Computed values

formula	case	functional	remark	result
pristine W(110)	reaction C6H6N* + H2O → aniline + OH* at a full inhibitor layer of aniline (bound by aniline → C6H6N* + ½ H2; 2.7 per nm²), 1.48 nm² cell, gas at 10 Pa	transition-state theory on rev-vdW-DF2//r2SCAN+rVV10	r2SCAN+rVV10 missed its lab check on layers' densities and losses; the loss may only thin the layer	log10 of the net rate per site in s⁻¹, ignoring competing reactions (150 °C) -11.8; log10 of the net rate per site in s⁻¹, ignoring competing reactions (250 °C) -8.2; log10 of the net rate per site in s⁻¹, ignoring competing reactions (350 °C) -5.7; log10 of the net rate per site in s⁻¹, ignoring competing reactions (450 °C) -3.9
amorphous HfO2 with 6.7 OH per nm²	reaction OH* + OctPO3H2 → C8H18O3P* + H2O (with further changes of bonds; OctPO3H2 = octylphosphonic acid), 2.39 nm² cell, gas at 10 Pa	transition-state theory on r2SCAN+rVV10	this method missed its lab check on sticking probabilities; a lower path may exist; no saddle was found; one patch of a glass that a learned potential made; other bonds change too; with estimated vibrations	log10 of the net rate per site in s⁻¹, ignoring competing reactions (150 °C) 4.3; log10 of the net rate per site in s⁻¹, ignoring competing reactions (250 °C) 4.2; log10 of the net rate per site in s⁻¹, ignoring competing reactions (350 °C) 4.2; log10 of the net rate per site in s⁻¹, ignoring competing reactions (450 °C) 4.1
bare Cu(111)	reaction Ru(EtCp)2 → Ru(EtCp)* + EtCp* (Ru(EtCp)2 = bis(ethylcyclopentadienyl)ruthenium) at a full inhibitor layer of 1,3-diisopropylimidazol-2-ylidene (bound by IiPr → IiPr*; 1.3 per nm²), 1.48 nm² cell, gas at 10 Pa	transition-state theory on rev-vdW-DF2//r2SCAN+rVV10	not checked against measurements; the product can fall back, so it assumes a further step that takes 1 s; with estimated vibrations	log10 of the net rate per site in s⁻¹, ignoring competing reactions (150 °C) -36.7; log10 of the net rate per site in s⁻¹, ignoring competing reactions (250 °C) -32.1; log10 of the net rate per site in s⁻¹, ignoring competing reactions (350 °C) -29.0
bare TiN(100) surface	reaction TiBr4 → TiBr3* + Br*, 1.16 nm² cell, gas at 10 Pa	transition-state theory on rev-vdW-DF2//r2SCAN+rVV10	this method missed its lab check on sticking probabilities; its electronic state is in doubt; the product can fall back, so it assumes a further step that takes 1 s	log10 of the net rate per site in s⁻¹, ignoring competing reactions (150 °C) -9.7; log10 of the net rate per site in s⁻¹, ignoring competing reactions (250 °C) -7.6; log10 of the net rate per site in s⁻¹, ignoring competing reactions (350 °C) -6.2; log10 of the net rate per site in s⁻¹, ignoring competing reactions (450 °C) -5.2
methylated amorphous SiO2 (a model of SiOCH), with 2.8 Si-CH3 and 1.4 OH per nm²	reaction O-[C3H9Si]* + Si(NCO)4 → O-Si(NCO)3* + [C3H9Si]NCO at a full inhibitor layer of (dimethylamino)trimethylsilane (bound by SiMe3(NMe2) + H* → SiC3H9* + C2H7N; 0.7 per nm²), 1.45 nm² cell, gas at 10 Pa	transition-state theory on HSE06-D3(BJ)//r2SCAN+rVV10	not checked against measurements; one patch of a glass that a learned potential made; the slab may have a lower form; with estimated vibrations	log10 of the net rate per site in s⁻¹, ignoring competing reactions (150 °C) -23.2; log10 of the net rate per site in s⁻¹, ignoring competing reactions (250 °C) -19.3; log10 of the net rate per site in s⁻¹, ignoring competing reactions (350 °C) -16.7
pristine Ru(0001)	reaction Ru(EtCp)2 → C14H17Ru* + H* (by C-H scission; Ru(EtCp)2 = bis(ethylcyclopentadienyl)ruthenium) at a full inhibitor layer of (tert-butyl)(dimethylamino)dimethylsilane (bound by SiMe2(tBu)(NMe2) → SiC8H20N* + ½ H2; 1.9 per nm²), less one molecule per cell,, 1.57 nm² cell, gas at 10 Pa	transition-state theory on r2SCAN+rVV10	not checked against measurements; an unconfirmed saddle; assumes that the H is carried off; the inhibitors move aside, over an unknown barrier; with estimated vibrations	log10 of the net rate per site in s⁻¹, ignoring competing reactions (150 °C) 4.2; log10 of the net rate per site in s⁻¹, ignoring competing reactions (250 °C) 4.1; log10 of the net rate per site in s⁻¹, ignoring competing reactions (350 °C) 4.1